When the band of the bend of OH bonded to Si (mixed with the motion of the slab's own bonds; the lower in wavenumber of 2 such; 2 modes per cell) at the reacting site after the step O-SiMe3* + ZrCl4 → O-ZrCl3* + SiMe3Cl (earlier: SiMe3(NMe2) binds at O-H and loses NMe2 as HNMe2) on (101) surface of α-cristobalite SiO2 with 4.9 Q³ silanols/nm² (1.6 nm² cell) is calculated with r2SCAN+rVV10 (remark: such values missed their lab check in r2SCAN+rVV10; the product may have lower forms; less sure, as it couples to atoms that were held), the harmonic wavenumber of the band's lowest mode is 858 cm-1, the harmonic wavenumber of the band's highest mode is 873 cm-1, the harmonic wavenumber (as seen by a field normal to the surface) is 873 cm-1 and the harmonic wavenumber (as seen by a field parallel to the surface) is 861 cm-1.